Simulation summary

CoCu5Sn6 in No. 164 (under uniaxial strain of +2% in the [1-100] direction, other dimensions fixed) was studied in PBEsol, where its theoretical band gap equals 0.00 eV.

BiFeLaO6Sc in No. 146 was studied in r2SCAN (remark: not the ground state), where its largest spin moment on one atom equals 3.856 μB.

BiMgO6Sr2 in No. 225 was studied in LDA, where its bulk modulus equals 128 GPa.

LuScSi2O7 in C2 was studied in PBEsol (remark: without LO-TO splitting), where its highest zone-center phonon frequency equals 1097 cm⁻¹.

O4SiTi in No. 3 was studied in LDA (remark: doubtful: it includes the strain energy of another functional's geometry), where its formation energy equals -3.09 eV per atom.

Within r2SCAN, Ga3PSb2 in Imm2 (-3.6% biaxial strain in the (010) plane) is found to have a volume of 24.4 Å³ per atom.

Within PET-OMat-S (machine-learned potential), Mg7PbSe6Te2 in Amm2 is found to have a formation energy of -1.03 eV per atom.

Within PBEsol, NbO6Sr2Ti in No. 123 (-1.6% uniaxial strain parallel to [001]) is found to have a lattice constant a of 3.972 Å, a lattice constant c of 7.792 Å, a density of 5.564 g/cm³, a mean distance to the nearest neighbour of 2.109 Å, a shortest distance from O to its first shell of neighbours of 1.929 Å and a longest distance from O to its first shell of neighbours of 1.986 Å.

Within MACE-MPA-0 (machine-learned potential), ZrNbF6 in Fm-3m is found to have a Poisson's ratio (Hill average) of 0.371.

Within PET-MAD-S 1.6 (machine-learned potential), an isolated sheet of MoO6Te (in the unit cell of WMoO6) (remark: without LO-TO splitting) is found to have a highest zone-center phonon frequency of 1003 cm⁻¹.

Within PBE, ScCoNiSi3 in I4/mmm is found to have a lattice constant a of 3.829 Å and a lattice constant c of 23.36 Å.

CrMo5N8Zr2 in No. 10 ((001) biaxial strain, ε = +3.6%) was studied in LDA, where its net magnetic moment equals 0.00 μB per atom.

C4Si3Sn3 in No. 1 was studied in PBEsol, where its density of states within about 0.2 eV of the Fermi level equals 0.246 states/eV per atom.

Within PBE, PbZnSSe in P3m1 is found to have a density of 5.496 g/cm³, a mean distance to the nearest neighbour of 2.567 Å, a lattice constant a of 4.123 Å, a lattice constant c of 23.61 Å and a mean distance from the Zn site to its 4 nearest neighbours of 2.488 Å.

Ag5HgO6Sb in No. 163 was studied in PBE, where its volume equals 15.1 Å³ per atom.

Within PBEsol, ClHg2P in No. 156 is found to have a formation energy of -0.13 eV per atom.